Calculated properties

Formula & Symmetry & System & Functional & Remark & Result & observed \\
\hline
SrAg₃Al₂ & P6/mmm & -3% [0001] uniaxial strain & r²SCAN+rVV10 & - & average volume per atom 20 A^3/atom & - \\
MoO₂ & R3m & - & MACE-MPA-0+D3(BJ) (machine-learned potential) & - & bulk modulus B 43 GPa & - \\
Cu₂Ge₂SSe₃ & Cmmm & with the lattice vectors of Sn₂Ge₂SSe₃ & HSE03 & - & theoretical energy band gap 0.0 eV & - \\
Mg2GdAg & I4/mmm & - & DFT (r2SCAN) & - & average volume per atom 22 A^3/atom & - \\
Ba₂ZnAl & Imm2 & -0.75% equibiaxial strain in (100) & N12 & - & average volume per atom 31 A^3/atom & - \\
Cd₂Zn₅S₅Se₂ & R3m & - & Stillinger-Weber (force field) & - & shear modulus (VRH average) 36.03 GPa; E_VRH 93.72 GPa; elastic constant C11 127.8 GPa; elastic constant C12 51.87 GPa; elastic constant C13 51.92 GPa; elastic constant C33 138.3 GPa & - \\
Sc₂CI₂ & P3̄m1 & - & HSE06+D3(BJ) & - & theoretical energy band gap 0.6 eV & - \\
Al₄Ni₃Ag & P4̄m2 & +1.6% [001] uniaxial strain & CHGNet 0.3.0 (machine-learned potential) & - & average volume per atom 13 A^3/atom & - \\
alpha-WO₃ & P4/nmm & strained +2.25% in shear between [100] and [001] & vdW-DF3-opt2 & - & theoretical minimum direct band gap 0.606 eV & unstrained WO3 (P21/c): smallest direct gap = 3.5 eV (direct optical gap, photoelectrochemical) \\
BeMn4Se3Te2 & Imm2 & - & SevenNet-l3i5 (machine-learned potential) & not the ground state & formation energy from the elements -0.3 eV/atom & - \\
SrHOBr & P6₃mc & - & r²SCAN+D3(BJ) & - & mh* (harmonic average over directions) 1.373 m₀ & - \\
PdAl2Br4Cl2 & I4/mmm & - & DFT (PBEsol) & - & formation energy from the elements -0.4 eV/atom & - \\